First-principles data

Task: estimate the r²SCAN result for RhPt<sub>6</sub>Cu<sub>2</sub> (P4<sub>2</sub>/mnm).
Answer: electrons per atom (filled shells, Rh 4d) 8.2, band centre from the Fermi level (filled shells, Rh 4d) -2.66 eV, electrons per atom (filled shells, Pt 5d) 8.9, band centre from the Fermi level (filled shells, Pt 5d) -3.48 eV, electrons per atom (filled shells, Cu 3d) 9.7 and band centre from the Fermi level (filled shells, Cu 3d) -2.34 eV

Task: estimate the r²SCAN result for YbCuAl2 (R-3m).
Answer: width of hyperbolic range 0.00 eV and mean interband ε2 from 800 to 2500 nm 53

Task: estimate the r²SCAN result for MgZr2TiN (P4/mmm).
Answer: elastic constant (C11) 242 GPa, elastic constant (C12) 64.1 GPa, elastic constant (C13) 86.2 GPa, elastic constant (C33) 260 GPa, elastic constant (C44) 82.3 GPa and elastic constant (C66) 58.6 GPa

Q: What does r²SCAN give for Ti5NiZn4 (P4/mmm)?
A: The log moment slope with log volume is 1.38 and the hydrostatic bulk modulus is 120 GPa.

Task: estimate the r²SCAN result for Sc2NiCuGa4 (Amm2).
Answer: states at the Fermi level per eV per atom of its element (Sc 3d) 0.49, states at the Fermi level per eV per atom of its element (Ni 3d) 0.21, states at the Fermi level per eV per atom of its element (Cu 3d) 0.066, states at the Fermi level per eV per atom of its element (Ga 4s) 0.013 and states at the Fermi level per eV per atom of its element (Ga 4p) 0.15

Task: estimate the r²SCAN+rVV10 result for C8H9ClN4O (P-1).
Answer: quadrupole coupling size (Cl) 7.59 MHz and highest NQR line (Cl) 3.92 MHz

Q: What does r²SCAN+U give for K<sub>2</sub>InNpBr<sub>6</sub> (P2<sub>1</sub>/c)?
A: The electrons per atom (filled shells, Np 5f) is 4.2, the band centre from the valence band top (filled shells, Np 5f) is -0.57 eV, the electrons per atom (filled shells, Br 4p) is 5.5 and the band centre from the valence band top (filled shells, Br 4p) is -2.64 eV.

Task: estimate the r²SCAN result for LaNi<sub>4</sub>Ir (Cmmm).
Answer: elastic constant (C11) 218 GPa, elastic constant (C12) 134 GPa, elastic constant (C13) 94.6 GPa, elastic constant (C22) 259 GPa, elastic constant (C23) 120 GPa and elastic constant (C33) 280 GPa

Q: What does r²SCAN give for BaPt(AsO4)2 (P-3)?
A: The field gradient Vzz (Ba) is 9.36 ×10²¹ V/m², the field gradient's asymmetry (Ba) is 0.00, the quadrupole coupling size (Ba) is 53.4 MHz, the highest NQR line (Ba) is 26.7 MHz, the field gradient Vzz (As) is -6.10 ×10²¹ V/m² and the field gradient's asymmetry (As) is 0.00.

Q: What does r²SCAN give for Mg<sub>2</sub>PdGa<sub>2</sub> (C2/m)?
A: The interband ε2 (0.5 eV) is 97, the interband ε2 (0.75 eV) is 55, the interband ε2 (1 eV) is 38, the interband ε2 (1.25 eV) is 26, the interband ε2 (1.5 eV) is 19 and the interband ε2 (2 eV) is 14.

Task: estimate the r²SCAN result for BaZn(SeO<sub>3</sub>)<sub>2</sub> (P2<sub>1</sub>/c).
Answer: mean Bader charge (Ba) 1.70 e, mean Bader charge (Zn) 1.37 e, mean Bader charge (Se) 2.02 e and mean Bader charge (O) -1.18 e

Task: estimate the r²SCAN result for double perovskite LiSm<sub>2</sub>IrO<sub>6</sub>.
Answer: electron mass (at 11° from the normal to the ab plane) 2.6 m_e, electron mass (at 11° from a) 7.6 m_e and electron mass (along b) 15 m_e

Task: estimate the r²SCAN result for W<sub>2</sub>MnB<sub>2</sub> (P4/mbm).
Answer: sizes of spin moments (with spin-orbit coupling, Mn) 2.42 μB

Q: What does r²SCAN give for La5Co2Ag (I4/mcm)?
A: The elastic constant (C11) is 43.7 GPa, the elastic constant (C12) is 42.0 GPa, the elastic constant (C13) is 30.9 GPa, the elastic constant (C33) is 43.9 GPa, the elastic constant (C44) is 8.1 GPa and the elastic constant (C66) is 14.1 GPa.

Q: What does r²SCAN give for AgRuO4 (I41/a)?
A: The elastic constant (C16) is -1.2 GPa.

Task: estimate the r²SCAN result for CaTiVIr<sub>2</sub> (I-4m2).
Answer: colour CIELAB (L*) 73, colour CIELAB (a*) -2, colour CIELAB (b*) 6 and colour CIELAB (C*) 6